Computed values

PBEsol on r2SCAN geometries predicts that one impact of a neutral 6.8 eV Xe atom on uncovered Pt(111) substrate (polar angle of incidence 30°, impact parameters of 1.18 Å and 1.58 Å with respect to two first-layer Pt atoms, surface temperature 0 K, evaluated when the force on the projectile peaks) (remark: not checked against measurements; one trajectory, not a mean) has a P.E. w.r.t. the resting slab and a non-interacting projectile of 2.92 eV.
r2SCAN gives one impact of a neutral 36 eV Ar atom on graphite(0001) (incident along the normal, aimed at a point 0.1 Å from the middle of the widest gap between the top atoms, on a line that passes 1.32 Å from C at the top and 1.36 Å from C at the top, slab at 0 K, at the moment of the greatest force on the projectile) (remark: not checked against measurements; one trajectory, not a mean) a P.E. w.r.t. the resting slab and a non-interacting projectile of 20.05 eV.